Computed values

| Crystal | Space group | Case | Functional | Volume per atom [Å^3/atom] |
|---|---|---|---|---|
| TiCu₄Te₄ | I4̄2m | - | DFT-PBEsol | 23 |
| Zn₅S₃Te₂ | I4̄m2 | - | DFT-PBEsol | 22 |
| NbGaF₆ | Fm3̄m | - | SevenNet-0 (machine-learned potential) | 24 |
| CaLaMg4As4 | C2/m | - | DFT-PBEsol | 23 |
| Pt2Mo-type MoNi2 | Immm | -4.5% biaxial strain in the (001) plane | WC | 11 |
| Cs2WO2S2 | C2/c | -1.5% biaxial strain in the (001) plane | DFT (r2SCAN) | 29 |
| LiSrP | P-6m2 | - | DFT-PBEsol | 22 |
| TiSi₃O₈ | Pmmm | - | MS-B86bl | 9 |